Computed values

Crystal & System & Theory & Remark & q_ads (Bader, net) [e] \\
\hline
Si2H6 adsorbed on bare CoSi2(111), ending in a Si-Co-Si trilayer & coverage 0.91 per nm², intact & r²SCAN+rVV10 & at best metastable, as a reacted form is lower in r2SCAN+rVV10; some Bader basins are ill defined & -0.04 \\